DFT results

DD-PBE0 on HSE06 geometries gives a Mn-on-Al substitution in sapphire (aluminum(III) oxide) (charge 0, spin 2, about C1 symmetry, nucleus: O with 3 Al at 1.87 to 2.00 Å and 1 Mn at 1.88 Å, 1.88 Å from the atom with the most spin) a ¹⁷O isotropic hyperfine coupling constant of 2.00 MHz, an anisotropic part b of the ¹⁷O hyperfine interaction (A∥ = a_iso + 2b) of 2.23 MHz and an atomic spin population (Voronoi partitioning) of 0.008 electrons.